orthorhombic PbSiGe2 (Ima2), C2 order by optB88-vdW (remark: doubtful: it includes the strain energy of another functional's geometry) → energy per atom referenced to the P-4m2 atomic arrangement 9.660 meV per atom
GaInSb2 (F-43m) by PBEsol → energy per atom referenced to the P-4m2 atomic arrangement 6.153 meV per atom
tetragonal ordered InP0.25As0.75 (I-42m) by LDA → energy per atom referenced to the P-4m2 atomic arrangement -0.958 meV per atom
cubic ordered Al0.5Ga0.5As (F-43m) by PW91 (remark: doubtful: it includes the strain energy of another functional's geometry) → energy per atom referenced to the P-4m2 atomic arrangement -0.830 meV per atom